GGA-PBE gives tantalum trialuminide (Pm-3m, cubic) (in the TaIr3 lattice) (remark: without LO-TO splitting) an ω_max(Γ) of 362 1/cm. GGA-PBE gives Ge2 O8 Si1 Sn1 (Pmmm, orthorhombic) (under biaxial strain of +1.5% in the (001) plane, other dimensions fixed) (remark: without LO-TO splitting) an ω_max(Γ) of 813 1/cm.